Simulation summary

G0W0@ωB97X-D3(BJ)//ωB97X-D3(BJ) run on gaseous YCl2(NiPr2), name: dichloro(diisopropylamido)yttrium (remark: not checked against measurements) finished: ionization energy of occupied level 19, counted from the highest, degenerate levels grouped = 22.9 eV, ionization energy of occupied level 20, counted from the highest, degenerate levels grouped = 23.2 eV, ionization energy of occupied level 21, counted from the highest, degenerate levels grouped = 23.5 eV, ionization energy of occupied level 22, counted from the highest, degenerate levels grouped = 25.6 eV, ionization energy of occupied level 23, counted from the highest, degenerate levels grouped = 27.5 eV, ionization energy of occupied level 24, counted from the highest, degenerate levels grouped = 32.8 eV
G0W0@ωB97X-D3(BJ)//ωB97X-D3(BJ) run on gaseous Y(EtCp)3, name: tris(ethylcyclopentadienyl)yttrium (remark: not checked against measurements) finished: ionization energy of occupied level 19, counted from the highest, degenerate levels grouped = 26.3 eV, ionization energy of occupied level 20, counted from the highest, degenerate levels grouped = 31.2 eV
G0W0@ωB97X-D3(BJ)//ωB97X-D3(BJ) run on gaseous Ir(OAc), name: (acetato)iridium (remark: not checked against measurements; a ground state's spin is unsure) finished: ionization energy of occupied level 19, counted from the highest, degenerate levels grouped = 24.3 eV, ionization energy of occupied level 20, counted from the highest, degenerate levels grouped = 30.2 eV, ionization energy of occupied level 21, counted from the highest, degenerate levels grouped = 33.3 eV
G0W0@ωB97X-D3(BJ)//ωB97X-D3(BJ) run on gaseous MnEt(CO)5, name: pentacarbonyl(ethyl)manganese (remark: not checked against measurements) finished: ionization energy of occupied level 19, counted from the highest, degenerate levels grouped = 35.0 eV
G0W0@ωB97X-D3(BJ)//ωB97X-D3(BJ) run on gaseous MoO2Cl(NEt2), name: chloro(diethylamido)dioxomolybdenum (remark: not checked against measurements) finished: ionization energy of occupied level 19, counted from the highest, degenerate levels grouped = 19.8 eV, ionization energy of occupied level 20, counted from the highest, degenerate levels grouped = 21.6 eV, ionization energy of occupied level 21, counted from the highest, degenerate levels grouped = 23.6 eV, ionization energy of occupied level 22, counted from the highest, degenerate levels grouped = 24.3 eV, ionization energy of occupied level 23, counted from the highest, degenerate levels grouped = 25.2 eV, ionization energy of occupied level 24, counted from the highest, degenerate levels grouped = 27.8 eV